We ran r2SCAN+rVV10 on LiMoS2 (lithium molybdenum sulfide) [P-1] and found that its density is 4.55 g/cm³, its energy above competing phases is 3 meV/atom and its cohesive energy is 4.60 eV/atom.
We ran r2SCAN on ordered RbCu2Te0.5S1.5 [P4/mmm] and found that its density is 4.96 g/cm³, its energy above competing phases is 0 meV/atom, its cohesive energy is 3.47 eV/atom and its states at Fermi level is 0.45 per eV per atom.